Simulation summary

SrVO3 (space group P21/m), Bi substituting for V, 1 in 6; r2SCAN+D3(BJ); net spin moment of the cell 4 μB; largest spin moment on one atom 0.763 μB
TiNbCN (space group I41md), (110) surface, 6.1 Å film; r²SCAN; calculated band gap 0.00 eV
Mo8Cr (space group I4/mmm); GGA-PBEsol; volume 14.9 Å³/atom
TaSiC2 (space group Cm), Ga substituting for Si (site 1 of 2), 1 in 12; optB88-vdW; density of states within about 0.4 eV of the Fermi level 0.305 states/eV per atom
RbCuMnTeS (space group C222₁); HSE (remark: not the ground state); calculated band gap 2.10 eV
Ag₃PSe₄ (space group Pmn2₁), (100) surface, 15.7 Å film; HSE; calculated band gap 1.92 eV
FeCoPI (space group Pmm2); MACE-MPA-0 (machine-learned potential) (remark: doubtful: it includes the strain energy of another functional's geometry); formation energy 0.06 eV/atom
Zn₃Mo₂O₉ (space group P2₁/m), Be_{Zn} defect (site 3 of 3), 1 in 6; GGA-PBEsol; calculated widest gap near the Fermi level 3.010 eV; calculated gap between filled and empty levels 3.010 eV